Simulation summary

Within r²SCAN+U+rVV10 shifted to the HSE06 gap, Ga2FeCl8 (C2/c) is found to have a refractive index extrapolated to infinite wavelength of 1.78, a high-frequency relative permittivity of 3.18, a n(589 nm) of 1.81, an optical birefringence (λ → ∞) of 0.038, a birefringence at 589 nm of 0.043 and an Abbe number (νd) of 36.
TiBaSi2O7 (C2) was studied in r²SCAN shifted to the HSE06 gap, where its refractive index extrapolated to infinite wavelength equals 1.89, its high-frequency relative permittivity equals 3.56, its n(589 nm) equals 1.93, its optical birefringence (λ → ∞) equals 0.038, its birefringence at 589 nm equals 0.043 and its Abbe number (νd) equals 28.
LaAuS2 (C2/m) was studied in r²SCAN+rVV10 shifted to the HSE06 gap, where its refractive index extrapolated to infinite wavelength equals 2.45, its high-frequency relative permittivity equals 6.01, its n(589 nm) equals 2.62, its optical birefringence (λ → ∞) equals 0.350, its birefringence at 589 nm equals 0.425 and its direct absorption onset at α = 1 μm⁻¹ equals 2.89 eV.
Within r²SCAN+rVV10 shifted to the HSE06 gap, Sn3PS4Cl3 (R3) is found to have a refractive index extrapolated to infinite wavelength of 2.29, a high-frequency relative permittivity of 5.24, a n(589 nm) of 2.44, an optical birefringence (λ → ∞) of 0.220, a birefringence at 589 nm of 0.302 and an Abbe number (νd) of 11.
Li2MoO4 (R-3) was studied in r²SCAN shifted to the HSE06 gap, where its refractive index extrapolated to infinite wavelength equals 1.82, its high-frequency relative permittivity equals 3.31, its n(589 nm) equals 1.86, its optical birefringence (λ → ∞) equals 0.006, its birefringence at 589 nm equals 0.006 and its Abbe number (νd) equals 32.
Within r²SCAN+rVV10 shifted to the HSE06 gap, LiTlSnS2 (C2/m) is found to have a refractive index extrapolated to infinite wavelength of 2.98, a high-frequency relative permittivity of 8.89, a n(589 nm) of 3.56, an optical birefringence (λ → ∞) of 0.330, a birefringence at 589 nm of 0.542 and a direct absorption onset at α = 1 μm⁻¹ of 0.94 eV.
ordered FrI0.2Br0.8 (Immm) was studied in r²SCAN+rVV10 shifted to the HSE06 gap, where its refractive index extrapolated to infinite wavelength equals 1.67, its high-frequency relative permittivity equals 2.79, its n(589 nm) equals 1.70, its optical birefringence (λ → ∞) equals 0.001, its birefringence at 589 nm equals 0.001 and its Abbe number (νd) equals 33.
Within r²SCAN+rVV10 shifted to the HSE06 gap, MgSe2 (P63/mmc) is found to have a refractive index extrapolated to infinite wavelength of 2.75, a high-frequency relative permittivity of 7.55, a n(589 nm) of 2.81, an optical birefringence (λ → ∞) of 0.730, a birefringence at 589 nm of 1.486 and a direct absorption onset at α = 1 μm⁻¹ of 0.86 eV.